Calculations on zinc-blende GaAs [F-43m] with r²SCAN shifted to the HSE06 gap yield a direct absorption coefficient at 589 nm of 4.6 per μm and a limiting efficiency of a 0.5-micrometre-thick solar cell based on the direct absorption spectrum of 30.6 %.